When Sc4Fe3Al16 [P4/mmm] is calculated with DFT-r2SCAN, the volume is 16.5 Å³ per atom.
We ran r2SCAN+rVV10 on barium telluride [P6₃/mmc] and found that its electrons per atom (filled shells, Ba 5p) is 6.0, its band centre from the valence band top (filled shells, Ba 5p) is -12.77 eV, its electrons per atom (filled shells, Te 5s) is 1.9, its band centre from the valence band top (filled shells, Te 5s) is -9.38 eV, its electrons per atom (filled shells, Te 5p) is 5.4 and its band centre from the valence band top (filled shells, Te 5p) is -1.05 eV.
We ran r2SCAN+rVV10 shifted to the HSE06 gap on RbCrTe2 [R3m] and found that its refractive index at long wavelengths is 2.97, its electronic permittivity is 8.81, its refractive index at 589 nm is 3.21, its birefringence at long wavelengths is 0.390, its birefringence at 589 nm is 0.313 and its onset of direct absorption at 1 per μm is 1.50 eV.
When Ni(UO2)2(PO4)2·12H2O [P-1] is calculated with r2SCAN+U+rVV10, the field gradient Vzz (Ni) is -1.19 ×10²¹ V/m², the field gradient's asymmetry (Ni) is 0.77, the quadrupole coupling size (Ni) is 4.67 MHz, the highest NQR line (Ni) is 2.55 MHz, the field gradient Vzz (P) is 0.37 ×10²¹ V/m² and the field gradient's asymmetry (P) is 0.45.